Compound; Symmetry; System; Functional; Remark; Result
KEuO2; R-3m; -; PBEsol; -; cell volume per atom 17 Å³ per atom
Fe3NiPd2Pt2; P4/nmm; SL with (m, n) = (2, 2); rVV10; -; theoretical band-gap energy 0.0 eV
Al2PdPtY4; Pmm2; SL with (m, n) = (1, 1); r²SCAN; -; cell volume per atom 24 Å³ per atom
CrFe2Ru; I-4m2; -; r²SCAN; doubtful; "density of states N(E) averaged over approximately E_F ± 0.4 eV 0.888 states/eV per atom; electron spin polarization in an energy window around E_F -37.34 %; highest spin moment of any atom 2.960 μB"